AlN(0001) surface terminated by NH2 on three quarters of the top Al and by NH3 on the remaining quarter, reaction N-H* + Hf(NO3)4 → N-Hf(NO3)3* + HNO3, slab cell with a surface area of 1.00 nm² by rev-vdW-DF2//r2SCAN+rVV10 (remark: r2SCAN+rVV10 missed its lab check on barriers; a higher saddle may lie on the way; the polar slab has an unscreened field) => transition-state energy referenced to the reactants at infinite separation 1.16 eV
free-standing θ-Al2O3(100) slab (C2/m) with 3 cation layers, pristine surface, indexed using lattice parameters 11.8, 2.9 and 5.6 Å by r2SCAN+rVV10 (remark: not checked against measurements) => surface energy σ (mean of both faces) 1.36 J m-2, energy relative to the bulk α (corundum, R-3c) phase 537.3 meV per cation, energy of the crystal that it was cut from relative to the bulk α (corundum, R-3c) phase 76.9 meV per cation, unsigned vacuum potential jump ΔV_vac between opposite faces 2.65 eV